## Nb2Se (C2/m)
r2SCAN+rVV10 results
bulk modulus: 134 GPa

## BaAuBi (P-6m2)
r2SCAN+rVV10 results
bulk modulus: 47 GPa

## LiSnBr3 (R3c)
r²SCAN results
bulk modulus: 12 GPa

## Co13Ni16 (I-43m)
r²SCAN results
bulk modulus: 215 GPa